Simulation summary

HSE06 on r2SCAN geometries run on a-InGaZnO4 cooled at a rate of 3 × 10¹² K/s, Zn atom (neighbours O at 1.95, 2.00 and 2.05 Å; H at 1.75 Å; nearest metal Ga at 2.94 Å; 1.75 Å from the defect) at an O vacancy holding one H (charge +1; as H on metal; the missing O was bonded to 3 In and 1 Zn; nearest metals Zn at 2.0 Å, In at 2.0 Å, In at 2.7 Å, In at 3.1 Å and Ga at 3.3 Å) (remark: such values missed their lab check; a learned potential made the glass) finished: ⁶⁷Zn NMR quadrupolar coupling parameter C_Q = 23.5 MHz, asymmetry parameter of the nuclear quadrupole interaction = 0.61
ωB97M-V on a saddle from the learned potential OrbMol-v2 run on gas-phase ligand-exchange reaction SiHCl3 + Zn(C2H5)2 → SiCl3CH2CH3 + ZnH(C2H5) (remark: not checked against measurements; DFT didn't confirm this saddle) finished: singlet transition-state energy without ZPE relative to the free reactants = 291.2 kJ/mol
rev-vdW-DF2 run on the reaction cyclo[CH2CHCHCHCH2CHCHCH]* + O* → cyclo[CCHCH2CHCHCHCH2CH]* + OH* on Rh(111) (remark: not checked against measurements) finished: surface reaction energy ΔE, each adsorbate in its own cell = 0.35 eV
scalar-relativistic r2SCAN run on isolated neutral Ru–Os atom pair, classical trajectories on the repulsive branch of the lowest potential curve found, Os impinging on stationary Ru, laboratory impact energy (remark: not checked against measurements) finished: nuclear stopping cross-section ε_n at an incident energy of 288 eV = 622 eV Å², nuclear stopping cross-section ε_n at an incident energy of 865 eV = 1280 eV Å², nuclear stopping cross-section ε_n at an incident energy of 2882 eV = 2580 eV Å², nuclear stopping cross-section ε_n at an incident energy of 8646 eV = 4380 eV Å²
HSE06 on r2SCAN geometries run on amorphous In-Zn mixed oxide with a molar In-to-Zn ratio of 1:2, H atom (neighbours Zn at 1.76 Å (which has 4 O), Zn at 1.78 Å (3 O); nearest O at 2.35 and 2.64 Å) with the most spin in its sphere at interstitial H (charge 0; as H on metal; nearest metals Zn at 1.8 Å, Zn at 1.8 Å, In at 3.0 Å, In at 3.1 Å and Zn at 3.2 Å) (remark: a learned potential made the glass; the structure isn't a minimum in HSE06; this form is never the stable one in HSE06) finished: ¹H isotropic hyperfine coupling constant = 831 MHz, smallest-magnitude principal value of the ¹H hyperfine tensor = 828 MHz, ¹H hyperfine coupling tensor principal component (intermediate in magnitude) = 830 MHz, largest-magnitude eigenvalue of the ¹H hyperfine matrix = 833 MHz
transition-state theory on optB88-vdW//r2SCAN+rVV10 run on TiN(111) covered by a complete O layer continuing the N sublattice, with H on one third of the O atoms, reaction Ru(tmm)(CO)3 → Ru(tmm)(CO)2* + CO (Ru(tmm)(CO)3 = tricarbonyl(trimethylenemethane)ruthenium), 10 Pa gas pressure, 0.93 nm² cell (remark: r2SCAN+rVV10 missed its lab check on sticking probabilities; a structure isn't fully relaxed; an approximate top, which may be no true saddle; with estimated vibrations) finished: log10 of the net rate per site in s⁻¹ at 150 °C, ignoring competing reactions = -11.6, log10 of the net rate per site in s⁻¹ at 250 °C, ignoring competing reactions = -9.5, log10 of the net rate per site in s⁻¹ at 350 °C, ignoring competing reactions = -8.0, log10 of the net rate per site in s⁻¹ at 450 °C, ignoring competing reactions = -6.9
DFT-PBEsol run on Ru in P63/mmc, interstitial H (remark: not checked against measurements) finished: defect formation energy relative to the lowest-energy H site = 0.00 eV
optB88-vdW//r2SCAN+rVV10 run on bare Mo(110), full inhibitor layer of hexanethiol (bound by HexSH → C6H13* + S* + ½ H2), 1.54 nm² cell, 2.6 molecules per nm² (remark: r2SCAN+rVV10 missed its lab check on layers' densities and losses; the first product reacted further; this form may be reached only by further steps) finished: mean energy of reaction per molecule = -4.19 eV, ΔE for re-adding the most weakly bound molecule to the layer = -4.05 eV
HISS run on Si, antimony–chlorine complex (Sb_Si–Cl_i), total magnetization (μB): 0 for q = +2, 1 for q = +1 (remark: one charge is never the lowest (negative U); the pair isn't bound at some charges; such values missed their lab check) finished: vertical excitation energy from the defect level to the CBM, initial charge state +1 = 0.86 eV, vertical emission energy for recombination of a valence band hole with the defect in charge state +1 = 0.56 eV
transition-state theory with Eckart tunneling on ωB97M-V//ωB97X-D3(BJ) run on the gas-phase ligand exchange RuCp2 + AlCl3 → RuCpCl + AlCpCl2 (remark: not checked against measurements; in ωB97M-V at 300 °C it's limited by the products' separation, so only an upper bound) finished: log₁₀ reaction probability per collision (100 °C, high-pressure limit) = -30.7, log₁₀ reaction probability per collision (200 °C, high-pressure limit) = -23.5, log₁₀ reaction probability per collision (300 °C, high-pressure limit) = -18.8, log₁₀ reaction probability per collision (400 °C, high-pressure limit) = -15.5
harmonic transition-state theory on optB88-vdW//rev-vdW-DF2 run on Si3H8(a) + Cl(a) → SiH3SiH2SiH2(a) + HCl(a) on TaSi2(10-12) (Si-terminated) (remark: the same calculation in rev-vdW-DF2 missed its lab check on barriers; only an estimate, as no saddle converged) finished: log10 k_fwd (s⁻¹ per site, unit coverages) at 200 °C = 5.6, log10 k_fwd (s⁻¹ per site, unit coverages) at 300 °C = 6.7, log10 k_fwd (s⁻¹ per site, unit coverages) at 400 °C = 7.4, log10 of the reverse rate constant in s⁻¹ at 300 °C, per site at unit coverages = 10.9
optB88-vdW//r2SCAN+rVV10 run on clean Cu(111), tetrakis(tert-butoxo)hafnium adsorbed on a full inhibitor layer of acetic acid (bound by AcOH → C2H3O2* + ½ H2; 6.7 per nm²), less one molecule per cell,, surface cell area 1.48 nm² (remark: not checked against measurements) finished: molecular adsorption energy (negative if bound) = -1.09 eV
PBE0-D3(BJ)/SMD//B3LYP-D4 run on Si–Si scission by aqueous HF/H3O⁺ in SiH2(SiH3)-SiH3 (Si cluster model), 3 more waters included explicitly, 1 mol dm⁻³ etchant with its components already associated, proceeds directly with no adduct (remark: this method missed its lab check) finished: ΔG of the reactant complex vs. separated reactants (25 °C) = 32.3 kJ/mol, ΔG(separated reactants → TS, 25 °C) for concerted Si–F formation, Si–Si cleavage and 3 H transfers = 140.4 kJ/mol, Gibbs free energy of the product complex relative to the separated reactants at 25 °C = -19.6 kJ/mol
scalar-relativistic r2SCAN run on isolated neutral Be–Ne atom pair, energy: CM frame, scattering: classical, potential: repulsive part, state: lowest found (remark: not checked against measurements) finished: transport cross-section σ_tr at E = 100 eV = 1.24 Å², transport cross-section σ_tr at E = 300 eV = 0.607 Å², transport cross-section σ_tr at E = 1000 eV = 0.199 Å², transport cross-section σ_tr at E = 3000 eV = 0.0627 Å²
ωB97M-V/SMD//B3LYP-D4 run on second transition state in the aqueous cleavage of the Si-C bond of SiF3-CH3 (a cluster model of a low-k organosilicate) by OH⁻, 6 further explicit waters, etchant at 1 mol/L, associative path; at this point: Si-O forms, Si-C breaks and H transfer finished: Si–C(leaving group) Wiberg bond index = 0.37, charge of the central Si in Knizia's intrinsic atomic orbital scheme = 1.93 e, intrinsic atomic orbital (IAO) charge of the departing carbon = -0.91 e, Si-O Wiberg bond order (forming bond) = 0.40
r2SCAN+rVV10//rev-vdW-DF2 run on cyclo[CH2CH2CH2CH2CH2CH2CH2CH2]* → cyclo[CH2CH2CH2CH2CH2CH2CH2CH]* + H* on Si-terminated PtSi(011) (b < a < c) (remark: not checked against measurements) finished: surface reaction energy ΔE, each adsorbate in its own cell = -1.29 eV